First-principles data

| crystal | symmetry | case | theory | remark | result |
|---|---|---|---|---|---|
| O interstitial near the amorphous Al2O3/amorphous InGa3Zn2O8 interface | - | 1.6 Å from interface 2 in a-InGa3Zn2O8, bonded to 1 O for q = +2 and to 2 Ga + 1 Zn for q = -2 | HSE | one site in one model; this method missed its lab check | isotropic O-17 hyperfine coupling constant of the atom with the largest spin density, charge state +1 -46.1 MHz |
| clean MgO(100) slab | - | C atom (bonded to H and 2 O, and to O of the surface) of intact adsorbed HCOOH, adsorbed at a surface density of 0.71 × 10¹⁴ per cm² | r2SCAN ΔSCF on r2SCAN+rVV10 geometries | at best metastable, as a reacted form is lower | C 1s core-electron binding energy (CEBE) from the adsorbate-free substrate's vacuum level on a scale anchored to one measured line 293.22 eV |
| polar orthorhombic (Pca21) Hf0.5Zr0.5O2 with N on 3.12% of the anion sites and compensating vacancies on 1.56% of the O sites | - | stress-free, one quasi-random Hf16Zr16O61N2 cell, single domain, axis 1 the long one and 3 along the polarization as counted from fluorite | DFT-LDA | not checked against measurements | stress-form piezoelectric constant (e33) -1.26 C/m²; stress-form piezoelectric constant (e31) -0.97 C/m²; stress-form piezoelectric constant (e32) -1.34 C/m²; stress-form piezoelectric constant (e15) -0.11 C/m²; stress-form piezoelectric constant (e24) 0.72 C/m² |
| rutile TiO2 with 2 Ga for Ti and 1 O vacancy in 8 formula units | - | lowest arrangement found, (001) film at +2% biaxial strain, space group P1, the ideal rutile cell's axes a ≤ b | PBEsol on r2SCAN+rVV10 geometries | not checked against measurements | mean Z*aa(Ga) 3.16 e; avg. Ga Born effective charge (BEC, bb component) 3.21 e; avg. Ga Born effective charge (BEC, cc component) 3.99 e; mean Z*aa(Ti) 5.45 e; avg. Ti Born effective charge (BEC, bb component) 5.60 e; avg. Ti Born effective charge (BEC, cc component) 6.56 e |
| free pair of neutral zirconium and mercury atoms | - | collision: head-on, energy: CM frame, electronic state: lowest found | scalar-relativistic LDA | not checked against measurements | distance of closest approach at 1000 eV 0.730 Å; distance of closest approach at 3000 eV 0.532 Å |
| aqueous conversion of [La(SO4)(H2O)7]⁺ (capped square antiprismatic, singlet, ligand bound by 2 sulfuryl O) to [La(SO4)(H2O)7]⁺ (square antiprismatic, singlet, ligand bound by 1 sulfuryl O) | - | ligand, in any protonation state: sulfate | r2SCAN-D4/SMD//B3LYP-D4 with no outer waters | not checked against measurements | Gibbs energy change under standard-state conditions at 25 °C 9.2 kJ mol⁻¹ |
| hydroxylated α-Al2O3(0001) (15.3 bridging OH per nm²) with adsorbed ZrF4 | - | associative (non-dissociative) adsorption at 0.73 nm⁻² | r2SCAN+rVV10 | - | surface deformation energy 1.06 eV; ΔE_def of the adsorbate 1.56 eV; interaction energy of adsorbate and substrate frozen in their adsorbed geometries -5.02 eV; nonlocal correlation contribution to the adsorption energy (dispersion) -0.37 eV; ΔZPE_ads 0.04 eV; highest adsorbate harmonic frequency 647 1/cm |
| aqueous cleavage of the Ge-Ge bond of GeH2(GeH3)-GeH3 (a cluster model of germanium) by two HF | - | 3 extra explicit H2O, [preassociated etchant] = 1 M, direct route, no adduct | LC-ωPBE-D3(BJ)/SMD//B3LYP-D4 | this method missed its lab check; the change with temperature is unreliable; ωB97M-V's barriers for Ge and SiGe are far above those from measured etch rates | decadic logarithm of the Eyring–Polanyi rate per bond in s⁻¹ at 80 °C with the pre-formed etchant complex at 1 mol dm⁻³ -14.4 |
| gas-phase reaction CH3I → CH3 + I | - | - | ωB97M-V//PBE0-D3(BJ) | - | enthalpy of bond dissociation at 298 K 225.7 kJ mol⁻¹; reaction free energy at 298 K and 1 bar 189 kJ mol⁻¹; reaction free energy at 500 K and 1 bar 164 kJ mol⁻¹; reaction free energy at 700 K and 1 bar 138 kJ mol⁻¹ |
| HfSiO4 | I41/amd | N on O's site, charge +3, spin 1, about C1 symmetry, nucleus: N with 1 O at 1.29 Å and 2 Hf at 2.52 to 2.89 Å, part of the defect and with the most spin | HSE | this charge is never the stable one; a lower, rearranged state exists | isotropic part of the nitrogen-14 hyperfine tensor 30.3 MHz; ¹⁴N dipolar HFCC A_dip (A∥ = A_iso + 2A_dip) -21.9 MHz; quadrupolar coupling constant CQ for nitrogen-14 2.44 MHz; EFG asymmetry parameter η 0.47; atomic spin population (Voronoi partitioning) 1.502 electrons; atomic s spin population ρs (PAW sphere) 0.041 electrons |
| reaction SiN(CH3)2* + H* → HN(CH3)2* + Si* on Mo/Si-terminated tetragonal MoSi2(110) | - | - | optB88-vdW//rev-vdW-DF2 | not checked against measurements | reaction energy with each species adsorbed separately -0.29 eV |
| amorphous SiO2 with 4.1 Si-CH3 groups/nm² | - | O atom (in OH; bonded to H, and to Si of the surface; donating an H bond to O) of reacted H2O2 (split into OH (on Si) and CH4O (with CH3 from the slab, with no bond to the surface)), adsorbed at a surface density of 0.69 × 10¹⁴ per cm² | HSE06 ΔSCF on r2SCAN+rVV10 geometries | not checked against measurements; one small patch, and a learned potential made the glass; other products may be lower | O 1s BE shift (ref. O bound to H and O in H2O2 gas) -3.95 eV |
| gaseous Ru(MeCp) | - | name: (methylcyclopentadienyl)ruthenium | binary-encounter-Bethe (BEB) theory on Hartree-Fock orbitals with an ωB97M-V threshold | not checked against measurements; Hartree-Fock's electronic state may differ from DFT's | total electron impact ionisation cross-section at 50 eV 19.8 Å²; total electron impact ionisation cross-section at 70 eV 20.7 Å²; total electron impact ionisation cross-section at 100 eV 20.0 Å²; total electron impact ionisation cross-section at 200 eV 15.9 Å²; total electron impact ionisation cross-section at 500 eV 9.35 Å²; total electron impact ionisation cross-section at 1000 eV 5.67 Å² |
| Ni(dmap)2 adsorbed on Ni/Si-terminated NiSi(111) | - | dmap: 1-dimethylamino-2-propoxide | RPBE//rev-vdW-DF2 | the same calculation in rev-vdW-DF2 missed its lab check; some starts fell apart, so it may be short-lived | adsorption energy E_ads (negative = bound) -0.40 eV; formation energy relative to Ni(s), CH4(g), H2O(g), NH3(g) and H2(g) 12.18 eV |
| TiSi2 | No. 70 | randomly distributed O interstitials, 11.9 defects per 100 lattice sites | GGA-PBEsol | the interstitials may not be on their most stable site; not fully relaxed | g(EF), electronic density of states per atom at the Fermi level 0.36 states/(eV atom) |
| V_O + 2 F near the amorphous SiO2/amorphous InGaZnO4 interface, model 2 | - | 6.6 Å deep in a-InGaZnO4, measured from interface 1 | r²SCAN | one site in one model; a nearby site is lower; a lower state of another sort isn't counted; a lower structure may be missing; not checked against measurements | dissociation energy into 2 separate interstitial F atoms 7.0 Å into amorphous InGaZnO4 (positive if bound), Fermi level at the valence band maximum of amorphous InGaZnO4 2.55 eV; BE (positive if bound) vs. 2 separate interstitial F 7.0 Å into a-InGaZnO4, EF at the a-InGaZnO4 gap centre 3.63 eV |